* a bilayer of GaSe-type GaInSe2 (Se-In-Ga-Se from the bottom) on SnSe2 in AbC BaaB stacking, sites lettered from the bottom, anions in capitals, strained to a common lattice: rev-vdW-DF2 (remark: not checked against measurements; sensitive to the choice of valence shells) energy relative to AbC AccA stacking 10.81 meV per unit cell, interlayer distance between facing atomic planes 3.064 Å
* rock-salt lead selenide (No. 225), As_Pb center: HSE06 + a hydrogenic model with r2SCAN's band mass (remark: spin-orbit coupling matters here, and is left out; this method missed its lab check) donor level (+1/0) above E_v 0.72 eV, donor level (+1/0) below E_c 0.00 eV
* amorphous oxide with a metal composition of In:Ga:Zn = 1:3:2, O atom (bonded to 3 Ga and 1 Zn; 2.63 Å from the defect) at interstitial H (charge -1; as a hydroxyl; nearest metals Ga at 2.4 Å, Ga at 2.7 Å, Ga at 2.7 Å, In at 2.7 Å and In at 2.8 Å): DFT-r2SCAN (remark: such values missed their lab check; a learned potential made the glass; metals trap two of the electrons, and in HSE06 such forms are almost never as stable as charge +1) ¹⁷O NMR quadrupolar coupling parameter C_Q -2.70 MHz, η (EFG) 0.56
* silylation channel of the gas-phase Mo(CH₂CHCH₂)₄ + Si₂H₆ reaction leading to Mo(CH₂CHCH₂)₃(SiH₃) + SiH₃CH₂CHCH₂: r2SCAN-D4//ωB97X-D3(BJ) (remark: not checked against measurements; part of the path wasn't followed, so the barrier may be higher) 298 K activation enthalpy for the singlet channel measured from the separated-reactant asymptote 199.9 kJ/mol
* CoAl (Pm-3m), in biaxial tension in (110), equal strains in the plane, free along its normal: RPBE mean in-plane true stress σ_∥ (biaxial ε = 12%) 21.3 GPa, mean in-plane true stress σ_∥ (biaxial ε = 14%) 21.2 GPa, mean in-plane true stress σ_∥ (biaxial ε = 16%) 20.0 GPa
* amorphous Ga-Zn oxide (Ga:Zn = 1:5), Zn atom (bonded to 4 O at 1.92 to 2.08 Å) (the lower in coupling of 2 such), defect-free, quenched sample 6: DFT-r2SCAN (remark: such values missed their lab check; a learned potential made the glass) ⁶⁷Zn quadrupolar coupling constant C_Q 22.4 MHz, η (EFG) 0.60
* aminated monoclinic HfO₂(001) with 3.8 bridging NH₂ and 3.8 bridging OH per nm², recoil ejection of O from the surface, PKA: O with 2 O–Hf bonds to the surface, depth from topmost atom: 1.25 Å, E_PKA = 11.03 eV, direction: outward normal, cell: 1.06 nm², temperature: 0 K, one trajectory: r2SCAN molecular dynamics E_⊥(O) at t = 4.78 fs 9.43 eV, E_⊥(O) at t = 10.22 fs 6.53 eV, E_⊥(O) at t = 15.69 fs 4.42 eV, E_⊥(O) at t = 23.75 fs 2.97 eV, E_⊥(O) at t = 32.74 fs 2.18 eV, E_⊥(O) at t = 43.24 fs 1.73 eV
* diamond cubic Si (Fd-3m), Ga on Si's site next to Te on Si's site, charge 0, spin 1/2, about C3v symmetry, nucleus: Si with 4 Si at 2.35 to 2.36 Å, 5.77 Å from the atom with the most spin, mean of 3 alike: DFT-HSE06 (remark: the cell is far too small for this state; sensitive to the k-mesh; the isotropic part lacks core polarization) ²⁹Si HFC A_xx (principal value of smallest magnitude) -21.9 MHz, ²⁹Si principal hyperfine coupling constant (intermediate in magnitude) -22.1 MHz, largest-magnitude principal value of the ²⁹Si hyperfine tensor -22.6 MHz
* bare α-Al2O3(0001), gain peak (mostly the antisymmetric deformation of CH3 bonded to Si; the highest in wavenumber of 3 such) in the infrared difference spectrum (after less before, reacting groups only, field normal to the surface, 20 cm-1 line width) of the step SiMe3Cl → SiMe3* + Cl*, 1.4 nm² cell: r2SCAN+rVV10 (remark: not checked against measurements; other bonds also changed, which the equation doesn't show; the product may have lower forms) IR intensity gained per cell (single-line equivalent at equal height) 1.5 km/mol
* interstitial B in the Rh(110) subsurface, 1.6 B/nm², most stable site at depth ≤ 2.15 Å: rev-vdW-DF2 (remark: a host atom moved far off its site) lowest of the three vibrational frequencies of B (host atoms fixed) 265 1/cm, B vibrational frequency (second highest of three modes, frozen lattice) 346 1/cm, wavenumber ν̃ of the highest of three localised boron vibrations in a static lattice 670 1/cm
* amorphous InGaZnO4, O atom (bonded to 2 In, 1 Ga and 1 Zn; to 3 In and 1 Zn without the defect; 3.80 Å from the defect) at an O vacancy with one H 3.5 Å away (charge -1; as H on metal; the missing O was bonded to 3 In and 1 Zn; the metals nearest to the vacant site are Zn at 1.5 Å, Zn at 1.7 Å, Zn at 1.8 Å, Zn at 2.4 Å and Zn at 3.2 Å): DFT-r2SCAN (remark: not checked against measurements; a learned potential made the glass; metals trap two of the electrons, and in HSE06 such forms are almost never as stable as charge +1; includes a lasting rearrangement of the glass; without the cell's charged background, about 0.2 eV higher per unit of positive charge; with the core hole its sign may differ) initial-state O 1s binding energy relative to the average for oxygen in the defect-free film -0.38 eV, initial-state ΔBE(O 1s) vs. the same atom without the defect -0.25 eV
* amorphous SiO2 with 4.1 OH per nm², reaction O-H* + O-Sn(OMe)3* → (O)2Sn(OMe)2* + MeOH (later ligand exchange; following O-H* + Sn(OMe)4 → O-Sn(OMe)3* + MeOH; the grafted Sn is bonded to one O and one OH of the surface), 1.45 nm² cell: transition-state theory on rev-vdW-DF2//r2SCAN+rVV10 (remark: r2SCAN+rVV10 missed its lab check on barriers; one patch of a glass that a learned potential made; the products lie above the transition state) lg(k/s⁻¹) for passage through the transition state at 100 °C 6.9, lg(k/s⁻¹) for passage through the transition state at 200 °C 8.1, lg(k/s⁻¹) for passage through the transition state at 300 °C 8.9, lg(k/s⁻¹) for passage through the transition state at 400 °C 9.5
* an adlayer of cod on Al/Cu-terminated η2-CuAl(001) (axes b < c < a), 1.48 nm² cell, cod: 1,5-cyclooctadiene: rev-vdW-DF2 (remark: not checked against measurements) coverage-averaged adsorption energy at 0.7/nm², per adsorbate, negative when stable -1.40 eV, coverage-averaged adsorption energy at 1.4/nm², per adsorbate, negative when stable -1.39 eV, coverage-averaged adsorption energy at 2.0/nm², per adsorbate, negative when stable -1.35 eV, coverage-averaged adsorption energy at 2.7/nm², per adsorbate, negative when stable -1.24 eV
* amorphous oxide with a metal composition of In:Ga:Zn = 2:3:1, O atom (bonded to 3 Ga at 1.88 to 1.96 Å), defect-free quenched configuration #6: DFT-r2SCAN (remark: such values missed their lab check; a learned potential made the glass) ¹⁷O NMR quadrupolar coupling parameter C_Q 6.05 MHz, η (EFG) 0.37
* amorphous oxide with a metal composition of In:Ga:Zn = 1:2:1, Zn atom (bonded to 4 O and 1 H; to 4 O without the defect; 1.99 Å from the defect) at an O vacancy holding one H (charge +1; as H on metal; the missing O was bonded to 2 Ga and 1 Zn; nearest metals Ga at 1.7 Å, Zn at 2.2 Å, Ga at 2.9 Å, Ga at 3.0 Å and Zn at 3.3 Å): DFT-r2SCAN (remark: not checked against measurements; a learned potential made the glass; includes a lasting rearrangement of the glass; without the cell's charged background, about 0.2 eV higher per unit of positive charge; with the core hole its sign may differ) initial-state Zn 1s binding energy relative to the average for zinc in the defect-free film 0.72 eV, initial-state ΔBE(Zn 1s) vs. the same atom without the defect 0.58 eV
* amorphous ternary oxide containing indium and gallium in a mole ratio of 1 to 1, In atom (with a share of the trapped electrons; neighbours O at 2.21, 2.21, 2.24 and 2.50 Å; H at 2.03 Å; nearest metal Ga at 2.71 Å; 1.71 Å from the defect) at an O vacancy with one H 2.1 Å away (charge -1; as H on metal; the missing O was bonded to 1 In and 2 Ga; the metals nearest to the vacant site are Ga at 1.4 Å, In at 1.7 Å, Ga at 2.5 Å, Ga at 3.4 Å and Ga at 3.4 Å): HSE06 on r2SCAN geometries (remark: such values missed their lab check, which had only other elements; a learned potential made the glass; the structure isn't a minimum in HSE06; metals trap two of the electrons, and in HSE06 such forms are almost never as stable as charge +1) quadrupole coupling constant C_Q of ¹¹⁵In -265 MHz, η (EFG) 0.77